Computed values

With r²SCAN+rVV10, we obtain for the (10-10) surface of InSTl (P31m) (remark: on (10−10), next to In) a barrier to splitting gaseous CO2 in the try's functional of 1.528 eV, a barrier to splitting adsorbed CO2 in the try's functional of 1.83 eV and a transition-state energy for splitting CO2 in the try's functional of 1.53 eV.